First-principles data

Within r2SCAN, α-Ta2C in P-3m1 is found to have a ρ × λ parallel to the c axis of 19.77 10⁻¹⁶ Ω m².
Lu3Sb2S in P-3m1 was studied in r2SCAN, where its ρ × λ parallel to the c axis equals 54.05 10⁻¹⁶ Ω m².
Zn2LaSi2 in P4/mmm was studied in r2SCAN (remark: doubtful), where its ρ × λ parallel to the c axis equals 16.59 10⁻¹⁶ Ω m².
MoCuAl4 in I4/mmm (at the lattice parameters of TiCuAl4) was studied in r2SCAN, where its ρ × λ parallel to the c axis equals 18.58 10⁻¹⁶ Ω m².
Within PBEsol, Pd4Mo in R-3m is found to have a ρ × λ parallel to the c axis of 14.81 10⁻¹⁶ Ω m².
Ti3WNi2 in P4/mmm (on the lattice of Ti3WIr2) was studied in r2SCAN, where its ρ × λ parallel to the c axis equals 12.61 10⁻¹⁶ Ω m².
Within PBEsol, SrMgCu2Ga2 in P-3m1 is found to have a ρ × λ parallel to the c axis of 58.27 10⁻¹⁶ Ω m².
Within PBEsol, Y4Zr in I4/m is found to have a ρ × λ parallel to the c axis of 16.28 10⁻¹⁶ Ω m².
Hf3N2 in R-3m (at the lattice parameters of Ti3N2) was studied in r2SCAN, where its ρ × λ parallel to the c axis equals 15.49 10⁻¹⁶ Ω m².
Within PBEsol, ZrAuRh in I4mm is found to have a ρ × λ parallel to the c axis of 20.13 10⁻¹⁶ Ω m².
Sc2RuAgC in P4/mmm was studied in r2SCAN, where its ρ × λ parallel to the c axis equals 9.939 10⁻¹⁶ Ω m².
Au2AgCu2Sn in P-4m2 was studied in r2SCAN, where its ρ × λ parallel to the c axis equals 13.80 10⁻¹⁶ Ω m².
BaCd2AgSi in I4mm was studied in r2SCAN, where its ρ × λ parallel to the c axis equals 16.40 10⁻¹⁶ Ω m².
Within r2SCAN, TaWMo4 in P-3m1 is found to have a ρ × λ parallel to the c axis of 7.789 10⁻¹⁶ Ω m².
PtPdNi2Si2 in P4mm was studied in r2SCAN, where its ρ × λ parallel to the c axis equals 34.93 10⁻¹⁶ Ω m².
CaIr2SiP in I4mm (at the lattice parameters of CaCo2SiP) was studied in PBEsol, where its ρ × λ parallel to the c axis equals 10.87 10⁻¹⁶ Ω m².
Within r2SCAN, Ru2CuAl3 in P3m1 (remark: doubtful) is found to have a ρ × λ parallel to the c axis of 102.1 10⁻¹⁶ Ω m².
BaNi3Li2 in P6/mmm was studied in r2SCAN, where its ρ × λ parallel to the c axis equals 35.11 10⁻¹⁶ Ω m².
Within PBEsol, BaLaSi2Ge2 in P-3m1 is found to have a ρ × λ parallel to the c axis of 26.31 10⁻¹⁶ Ω m².
LaCaSi4 in I-4m2 was studied in r2SCAN, where its ρ × λ parallel to the c axis equals 36.80 10⁻¹⁶ Ω m².
Hf3C2 in R-3m was studied in PBEsol, where its ρ × λ parallel to the c axis equals 28.41 10⁻¹⁶ Ω m².
Within PBEsol, AuB in P4/nmm (at the lattice parameters of IrB) is found to have a ρ × λ parallel to the c axis of 5.778 10⁻¹⁶ Ω m².
Y3Pd2Cu in P4/mmm was studied in r2SCAN, where its ρ × λ parallel to the c axis equals 17.29 10⁻¹⁶ Ω m².
Within PBEsol, Sc3GeTe2 in P-3m1 (at the lattice parameters of Y3GeTe2) is found to have a ρ × λ parallel to the c axis of 25.58 10⁻¹⁶ Ω m².
Within PBEsol, In2Al in I4/mcm is found to have a ρ × λ parallel to the c axis of 8.525 10⁻¹⁶ Ω m².
Within r2SCAN, La2PtZnSi2 in P-6m2 (remark: doubtful: two programs disagree under PBEsol) is found to have a ρ × λ parallel to the c axis of 37.95 10⁻¹⁶ Ω m².
ZrAuIn in P63/mmc was studied in r2SCAN, where its ρ × λ parallel to the c axis equals 24.63 10⁻¹⁶ Ω m².
SrNi2B2N in I4/mmm was studied in PBEsol (remark: doubtful: two programs disagree under PBEsol), where its ρ × λ parallel to the c axis equals 11.97 10⁻¹⁶ Ω m².
Within r2SCAN, MgYZn4 in P6/mmm is found to have a ρ × λ parallel to the c axis of 10.84 10⁻¹⁶ Ω m².
hexagonal TaB2 was studied in r2SCAN, where its ρ × λ parallel to the c axis equals 5.597 10⁻¹⁶ Ω m².
ScZrCu2Ga2 in P-6m2 (at the lattice parameters of YZrCu2Ga2) was studied in PBEsol, where its ρ × λ parallel to the c axis equals 11.73 10⁻¹⁶ Ω m².
Within PBEsol, MgCd5 in P-62m is found to have a ρ × λ parallel to the c axis of 10.32 10⁻¹⁶ Ω m².